Q: What does SCAN+rVV10 give for an Ag substitutional on Ru (Ag_Ru) in Ru3Pt (space group P6_3/mmc, no. 194) (1 out of 18) (remark: doubtful: it includes the strain energy of another functional's geometry)?
A: The substitution energy E_sub is 1.47 eV.

Q: What does hybrid DFT (HSE06) give for a Hg substitutional on In (Hg_In) in HfPdIn (space group P31m, no. 157) (1 out of 9)?
A: The density of states N(E) averaged over approximately E_F ± 0.4 eV is 0.297 states/eV per atom.

Q: What does DFT (r2SCAN) give for a Pt substitutional on Pd (Pt_Pd) (13-fold site) in La2Rh2Pd4B (space group P4/mmm, no. 123) (1 out of 16)?
A: The substitution energy E_sub is -0.24 eV.

Task: estimate the DFT (PBEsol) result for La4PoTe3 (space group Pm-3m, no. 221).
Answer: density of states N(E) averaged over approximately E_F ± 0.4 eV 0.704 states/eV per atom